r2SCAN run on GeSi3 (P-4m2, No. 115), Fe incorporated on the Si sublattice (Fe_Si), an ordered alloy, on the 2g site with 2 Si + 2 Ge neighbours at a mean 2.38 Å (remark: this charge state isn't settled) finished: Fe–Si nearest-neighbour bond length for charge -1 = 2.36 Å, off-center distance of the Fe dopant, charge state -1 = 0.03 Å
r2SCAN run on C40 MoSi2, Fe interstitial (Fe_i) finished: Fe–Si nearest-neighbour bond length for charge -1 = 2.03 Å
r2SCAN run on 4H-SiC (P63mc, No. 186), Fe interstitial (Fe_i) finished: Fe–Si nearest-neighbour bond length for charge +2 = 2.10 Å, Fe–C nearest-neighbour bond length for charge 0 = 1.85 Å, Fe–C nearest-neighbour bond length for charge -1 = 1.94 Å, Fe–C nearest-neighbour bond length for charge -2 = 2.02 Å
HSE06 run on diamond cubic Si, substitutional Fe dopant (Fe_Si) finished: Fe–Si nearest-neighbour bond length for charge 0 = 2.38 Å, off-center distance of the Fe dopant, charge state 0 = 0.04 Å, Fe–Si nearest-neighbour bond length for charge -1 = 2.36 Å, off-center distance of the Fe dopant, charge state -1 = 0.01 Å
DD-RSH-CAM run on FeSi-type RuSi (P213, No. 198), Fe interstitial (Fe_i) finished: Fe–Si nearest-neighbour bond length for charge +1 = 2.12 Å, Fe–Si nearest-neighbour bond length for charge 0 = 2.11 Å, Fe–Si nearest-neighbour bond length for charge -1 = 2.12 Å